Calculated properties

When Te replacing Ta in trirutile Ta2NiO6 (1 in 8) is calculated with r2SCAN+rVV10 (remark: doubtful: it includes the strain energy of another functional's geometry), the substitution energy is 8.00 eV.